{"compound": "WSeTe", "system": "2D sheet", "method": "WC", "remark": "doubtful", "electron affinity [eV]": 3.23}
{"compound": "ZrTeSe₄", "space_group": "C2/m", "method": "PET-MAD-S 1.6+D3(BJ) (machine-learned potential)", "average volume per atom [Å³/atom]": 26.7}
{"compound": "SrPdCuZn", "space_group": "R3m", "method": "PET-OMat-S (machine-learned potential)", "polycrystalline shear modulus in the Voigt-Reuss-Hill approximation [GPa]": 20.11, "modulus of elasticity (Hill average) [GPa]": 52.85, "C11 [GPa]": 104.2, "C12 [GPa]": 50.88, "C13 [GPa]": 18.94, "C33 [GPa]": 65.17}
{"compound": "Al6NP4As", "space_group": "P3m1", "system": "at 8 GPa", "method": "M06-SX", "calculated VBM–CBM gap [eV]": 1.19}
{"compound": "Be₄Zn₂Se₅Te", "space_group": "P3m1", "system": "(0001) in-plane biaxial strain of -0.5%", "method": "hybrid DFT (HSE06)", "calculated VBM–CBM gap [eV]": 2.86}
{"compound": "Cu₇Ag₂", "space_group": "P3̄1m", "method": "MACE-MPA-0 (machine-learned potential)", "B_0 [GPa]": 118}
{"compound": "Hg₂Cd₆S₇Se", "space_group": "P3m1", "method": "SCAN+rVV10", "reciprocal of the direction-averaged inverse hole effective mass [mₑ]": 0.318}
{"compound": "SnTe₂", "space_group": "R3̄m", "method": "r2SCAN+D3(BJ)", "C13 [GPa]": 19.73, "C33 [GPa]": 31.62, "C44 [GPa]": 6.99, "ν_VRH": 0.330}